Simulation summary

Formula, Space group, Case, Theory, Remark, Result
"elementary step SiH2I2(ads) → SiHI2(ads) + H(ads) on CH2CHCH2-precovered (2.9 nm⁻²) δ-Ni2Si(100) with Ni termination, indexed in the b < a < c setting", -, 1.05 nm² surface supercell, harmonic transition-state theory on rev-vdW-DF2, "this method missed its lab check on clean surfaces' barriers; the layer rearranges into a higher form than its reference, and a lower one may exist; it may split as it lands", log10 kf(200 °C) in s⁻¹ 12.6; log10 kf(300 °C) in s⁻¹ 12.7; log10 kf(400 °C) in s⁻¹ 12.8
NH3-assisted hydrolysis of the Ge–Si bond in the SiGe cluster model Ge(SiH3)3-SiH3 in aqueous solution, -, "3 additional explicit water molecules, 1 M etchant, direct pathway without adduct formation", B3LYP-D4/C-PCM, this method missed its lab check; ωB97M-V's barriers for Ge and SiGe are far above those from measured etch rates, Gibbs free energy increase at 25 °C between the two points that define the ωB97M-V barrier 190.2 kJ/mol
Ta2C, P-3m1, "Sc migration by the vacancy mechanism, on Ta's site, paired with a vacancy of Ta, rich limits set by the pure elements or spontaneous vacancies, ignoring other compounds", PBEsol on r2SCAN geometries, the same calculation in r2SCAN missed its lab check; diffusion in real samples may be far faster, "activation energy of diffusion with equilibrium vacancies, Ta-rich 8.75 eV; activation energy of diffusion with equilibrium vacancies, C-rich 7.75 eV"
reaction Ni(CH2CHCH2)Cp(g) + 3 Al(CH3)3(g) → NiAl(s) + Al(CH3)2Cp(g) + Al(CH2CHCH2)(CH3)2(g) + 5 CH3(g), -, -, optB88-vdW//rev-vdW-DF2, "this method missed its lab check, putting depositions too far uphill", ΔE_rxn (electronic) 6.72 eV; reaction Gibbs energy at 200 °C with all gaseous species at partial pressures of 1 bar 4.45 eV; reaction Gibbs energy at 300 °C with all gaseous species at partial pressures of 1 bar 4.05 eV; reaction Gibbs energy at 400 °C with all gaseous species at partial pressures of 1 bar 3.66 eV
monoclinic hafnium(IV) oxide, -, "O-site N paired with a vacancy on the O sublattice, 4-fold Hf-coordinated O site (mean distance 2.20 Å) and 3-fold Hf-coordinated O site (mean distance 2.08 Å), total magnetic moment 1 μB for q = 0 and 0 μB for q = -1, metastable configuration for q = -1", HISS, the host also self-traps holes; such values missed their lab check, PL band width W(0 K) for hole capture by the -1 state 0.50 eV
vacant O site near the interface of SiO2 on both polar faces of Al0.25Ga0.75N, -, "4.4 Å into the amorphous SiO2 from interface 1, the metal face, (0001), of Al0.25Ga0.75N against SiO2, at a site bonded to 2 Si, Fermi level at the VBM of Al0.25Ga0.75N, against O2 molecules", HISS, one site in one model; includes a wider rearrangement of the stack; not converged with the cell's size; not checked against measurements, "formation energy, charge state +2 -1.03 eV; formation energy, charge state +1 1.92 eV"
gaseous Nb(SiMe3)Cl4, -, name: tetrachloro(trimethylsilyl)niobium, G0W0@ωB97X-D3(BJ)//ωB97X-D3(BJ), not checked against measurements, "IE of occupied level 13, numbered from the top with degenerate levels merged 14.1 eV; IE of occupied level 14, numbered from the top with degenerate levels merged 14.6 eV; IE of occupied level 15, numbered from the top with degenerate levels merged 15.0 eV; IE of occupied level 16, numbered from the top with degenerate levels merged 15.9 eV; IE of occupied level 17, numbered from the top with degenerate levels merged 22.3 eV; IE of occupied level 18, numbered from the top with degenerate levels merged 23.2 eV"
Mn-doped Σ17(530)[001] symmetric tilt grain boundary in bcc Mo, -, "taking the place of molybdenum atoms, 1.15 solute atoms per square nanometre", LDA, the functionals differ on the solute's moment, magnetic moment of the Mn impurity 0.00 μ_B
"In-Ga-Zn oxide (amorphous, 3:2:1 metal atomic ratio)", -, "O atom (bonded to 2 In and 2 Ga; 3.78 Å from the defect) at interstitial H (charge +1; as a hydroxyl; nearest metals Ga at 2.5 Å, In at 2.6 Å, In at 2.8 Å, In at 3.1 Å and In at 3.3 Å)", HSE06 on r2SCAN geometries, such values missed their lab check; a learned potential made the glass, electric quadrupole coupling constant C_Q of the O-17 nucleus -3.89 MHz
Ge on Hf's site near the interface of monoclinic HfO2(001) on amorphous SiO2, -, "0.5 Å into the monoclinic HfO2 layer from interface 2, 7-fold coordinated by O", HSE, one site in one model; this method missed its lab check, "isotropic hyperfine coupling constant A_iso of the 17O nucleus with the most spin density, charge state +1 -46.6 MHz"
ordered Hf0.5Zr0.5O2, P-1, "K interstitial, ordered alloy", r2SCAN with HSE06 band edges, a lower state may be missing; such peaks were too low in GaN, PL band maximum ħω_max for radiative capture of a VBM hole in charge state 0 4.07 eV
In2O3 (amorphous), -, "O atom (of a hydroxyl; neighbours In at 2.11 Å (which has 6 O), In at 2.24 Å (6 O), In at 2.40 Å (5 O); H at 1.022 Å; 1.02 Å from the defect) at interstitial H (charge -1; as a hydroxyl; nearest metals In at 2.4 Å, In at 2.5 Å, In at 2.7 Å, In at 2.9 Å and In at 2.9 Å)", HSE06 ΔSCF on r2SCAN geometries, "a learned potential made the glass; it may ionize in a larger cell; metals trap two of the electrons, and in HSE06 such forms are almost never as stable as charge +1; includes a lasting rearrangement of the glass; without the cell's charged background, about 0.2 eV higher per unit of positive charge", "O 1s chemical shift in binding energy, referenced to the average of all O sites in the defect-free film 1.05 eV"
adsorbate-free InN(11-20), -, "reaction GaH(g) → GaH* (adsorption of a growth species), surface cell area 1.40 nm²", r2SCAN+rVV10, not checked against measurements, E_ads (negative for exothermic adsorption) -2.95 eV
H-terminated Si(110) (one H per surface Si atom), -, "etch step (*Si)SiF3 + HCl(g) → *SiH + SiClF3(g) (HCl breaking the last Si-Si back bond; once the site has reacted with 2 HF), 1.25 nm² supercell", transition-state theory on RPBE//r2SCAN+rVV10, r2SCAN+rVV10 missed its lab check on barriers; a lower path may exist, log10 of the reaction rate per free site in s⁻¹ from the gas phase at 1 Torr and 25 °C -48.7; log10 of the reaction rate per free site in s⁻¹ from the gas phase at 1 Torr and 250 °C -26.7; log10 of the reaction rate per free site in s⁻¹ from the gas phase at 1 Torr and 600 °C -14.8
"solid Zr(C20H29)(C7H7) (C20H29 has SMILES c1c(C2CCCC2)c[c-](C2CCCC2)c1C1CCCC1, C7H7 has SMILES C1=CC=C[CH-]C=C1)", -, "molecular crystal, space group Pna21, 8 formula units per primitive cell, an ordered model of a disordered crystal", rev-vdW-DF2, -, average zirconium–carbon bond length 2.414 Å; shortest intermolecular carbon–hydrogen contact distance 2.53 Å; shortest H···H contact between neighboring molecules 2.10 Å; shortest C···C contact between neighboring molecules 3.43 Å
reaction Hf(CH3O)(MeCp)2(NH)* + H* → Hf(MeCp)2(NH)* + CH3OH* on Hf/N-terminated HfN(100), -, -, rev-vdW-DF2, "this method puts whole depositions too far uphill; an adsorbate's ring lies on the surface, and has nearly left its metal", ΔE of reaction with adsorbates at infinite separation 1.10 eV
Si on C's site near the interface of SiO2 on 4H-SiC(1-100), -, "2.1 Å into the 4H-SiC from interface 2, at a site bonded to 4 Si, Fermi level at the VBM of 4H-SiC, against Si and graphite", r²SCAN, one site in one model; includes a wider rearrangement of the stack; its depth differs with its charge; not checked against measurements, "formation energy, charge state +3 4.15 eV; formation energy, charge state +2 3.71 eV"
β-gallium sesquioxide, C2/m, "Ga-site Li paired with a H interstitial, charge +1, spin 1, on the Ga site with 4 O at a mean 1.84 Å, about Cs symmetry, nucleus: Ga with 6 O at 1.93 to 2.07 Å, 2.0 Å from the atom with the most spin, mean of 2 alike", HSE, -, ⁶⁹Ga quadrupole coupling constant 11.0 MHz; nuclear quadrupole coupling asymmetry η 0.68; spin-up minus spin-down electron count in the atom's Voronoi cell -0.006 electrons; local s-channel spin population (PAW-sphere projection) -0.004 electrons; local p-channel spin population (PAW-sphere projection) -0.006 electrons
F on N's site with added H near the interface of SiO2 on the polar faces of GaN, -, "3.2 Å into the GaN from interface 1, the Ga face, (0001), of GaN against SiO2", HISS, one site in one model; not checked against measurements, "Eb vs. free H atom (EF = Ev + Eg/2 in GaN, > 0 if bound) 1.65 eV; binding energy relative to an isolated H atom with the Fermi level at the conduction band minimum of GaN (positive = bound) 1.50 eV"
Zr, P63/mmc, "interstitial C at the prismatic ⟨a⟩ edge dislocation, Burgers vector 1/3⟨11-20⟩, line along [0001], glide plane (1-100), one defect per 10.2 Å of line", GGA-PBEsol, -, nearest-neighbor distance of C in the bulk 2.25 Å; Löwdin partial charge of C in bulk material -0.68 e
amorphous oxide of In and Zn in the atomic ratio 2:1, -, "O atom (bonded to 3 In; 3.57 Å from the defect) at an O vacancy holding two H (charge +2; as one H on metal and a hydroxyl; the missing O was bonded to 4 In; nearest metals In at 1.9 Å, In at 2.0 Å, In at 2.4 Å, In at 2.6 Å and In at 3.3 Å)", HSE06 on r2SCAN geometries, such values missed their lab check; a learned potential made the glass; includes a lasting rearrangement of the glass, electric quadrupole coupling constant C_Q of the O-17 nucleus 4.57 MHz
amorphous Ga-Zn oxide (Ga:Zn = 1:2), -, "Zn atom (bonded to 3 O; to 4 O without the defect; 1.74 Å from the defect) at an O vacancy (charge 0; the missing O was bonded to 1 Ga and 2 Zn; nearest metals Zn at 1.3 Å, Ga at 1.6 Å, Zn at 1.7 Å, Zn at 3.4 Å and Ga at 3.5 Å)", r²SCAN, such values missed their lab check; a learned potential made the glass, electric quadrupole interaction constant C_Q(⁶⁷Zn) -9.5 MHz; asymmetry parameter of the nuclear quadrupole interaction 0.36
hexagonal zirconium boride, P6/mmm, "Sn diffusion by exchange with a vacancy, on the Zr sublattice, in a pair with one Zr vacancy", PBEsol on r2SCAN geometries, not checked against measurements; may not be converged with the cell's size, binding energy of the solute–vacancy pair (positive values mean binding) 0.52 eV
α-cristobalite SiO2(101) slab bearing 4.9 single silanols (≡Si-OH) per square nanometer of surface, -, "band of the O-H stretch of hydrogen-bonded OH bonded to Si (the higher in wavenumber of 2 such; one mode per cell) at the reacting site before the step Zr-O-H* + HfCl4 → Zr-O-HfCl3* + HCl (earlier: ZrCl4 binds at O-H and loses Cl as HCl, then H2O replaces the grafted group's Cl with OH, releasing HCl (three times)), 1.6 nm² supercell", GGA-PBEsol, "not checked against measurements; rough, from few k-points", in-plane IR intensity per cell (x + y) 1000 km/mol
cubic Y2O3, Ia-3, "Bi on Y's site, on the Y site with 6 O neighbours at a mean 2.28 Å, net spin 1 μB at charge +1 and 0 μB at charge 0", HSE, one charge is never the lowest (negative U); such values missed their lab check, "reorganisation energy λ for q = +1, starting at the q = 0 equilibrium geometry 0.98 eV; SHR in charge state +1, from the geometry of charge state 0 17; effective vibrational energy ħΩ of the charge +1 state along the +1/0 configuration coordinate 53 meV; reorganisation energy λ for q = 0, starting at the q = +1 equilibrium geometry 1.08 eV; SHR in charge state 0, from the geometry of charge state +1 19; effective vibrational energy ħΩ of the charge 0 state along the +1/0 configuration coordinate 53 meV"
amorphous SiO2 sandwiched between TaN(001) electrodes with 4.0 additional O atoms/nm², -, Ta atom (bonded to 6 N at 1.78 to 2.54 Å; bonded to the added N; in the electrode's outer plane) at interstitial N (2.0 Å into the amorphous SiO2 from the electrode's outer plane) in a stack, LAK ΔSCF on r2SCAN geometries, atoms' shifts narrowly missed their lab check; one small model of the interface; atoms move off their sites, Ta 4f BE shift vs. the same atom without the defect 0.44 eV
"thermal-mode ALD of Mo5Si3, step 1 MoF5, step 2 SiH3CH3, on the Si-terminated Mo5Si3(110) growth surface", -, "doses: 10 Pa for 2 s then 100 Pa for 10 s, with 5 s purges", a mean-field microkinetic model on rev-vdW-DF2 (worse than guessing on published processes), "this model missed its lab check; growth from the precursor alone may be false; saturation is unsure, as dense layers rebuild the surface; no growth of Mo5Si3, with solid C favoured; that may be false, as this functional puts deposition too far uphill; the outcome rests on a by-product's vapour pressure, which is very unsure", net Mo gain per ALD cycle at a substrate temperature of 100 °C 0.00 atoms/nm²; net Si gain per ALD cycle at a substrate temperature of 100 °C 0.00 atoms/nm²
m-ZrO2(-111) fluorinated to 18.0 F per nm², -, "ligand transfer F* + AlCl(CH3)2 → Cl* + AlF(CH3)2, which hands Cl to a top Zr atom (originally bonded to 5 F and 3 O; already with 2 Cl in place of as many F), surface unit cell of 1.33 nm²", ωB97M-V//r2SCAN+rVV10, "not checked against measurements; the ligand ends on another atom; the starting surface has a lower form; the surface is metastable, as it has a lower form", "overall reaction energy, separated reactants to separated products 0.13 eV; desorption energy of the gaseous reaction product 1.17 eV"
tetragonal Ti2CN, I41/amd, "Os diffusion by exchange with a vacancy, ordered-alloy cell, substitutional defect at Ti as a complex with a Ti monovacancy", optB86b-vdW on r2SCAN geometries, not checked against measurements, binding energy of the solute–vacancy pair (positive values mean binding) 0.41 eV
A-lanthanum sesquioxide, -, "O-site N paired with La-site Zr, charge +3, spin 1/2, on the O site with 4 La at a mean 2.39 Å, about C1 symmetry, nucleus: La with 6 O at 2.33 to 2.74 Å and 1 N at 2.57 Å, 2.57 Å from the atom with the most spin", r2SCAN on HSE06 geometries, the isotropic part lacks core polarization, isotropic hyperfine constant a_iso of ¹³⁹La -11.0 MHz; b(¹³⁹La) (A∥ = a_iso + 2b) 1.55 MHz
hydroxylated α-Al2O3(0001) surface with 15.3 bridging OH groups per nm², -, "band of the O-H stretch of weakly hydrogen-bonded OH bonded to two Al (the highest in wavenumber of 3 such; 2 modes per cell) at the reacting site after the step Ru(dmbd)(CO)3 → Ru(dmbd)(CO)2* + CO (dmbd = 2,3-dimethylbutadiene), 1.4 nm² supercell", rev-vdW-DF2, the product may have lower forms, mean bond length ⟨r⟩ of the stretching bonds 0.968 Å
Sb on Mo's site in amorphous MoN, -, mean over sites, RPBE on r2SCAN geometries, not checked against measurements; a learned potential made the glass, substitution energy relative to bulk Sb and bulk Mo 3.18 eV